Computed values

- a single Ni adatom at a B step (with a triangular microfacet) of Hf(0001): DFT (PBEsol) distance to the nearest Hf atom at the step's foot 2.38 Å, magnitude of the Hirshfeld spin moment at the step's foot 0.00 μ_B
- F adatom on single-layer 1T-HfS$_2$: r²SCAN+rVV10 (remark: may depend on the cell and k-mesh) adatom–Hf bond length (shortest) at the most stable site 1.92 Å, adsorption height at the most stable site, measured from the clean surface's topmost atom 1.38 Å, net Bader charge at the lowest-energy adsorption site -0.68 e, abs(m$_s$) of the adatom from Hirshfeld partitioning, lowest-energy adsorption site 0.00 μ_B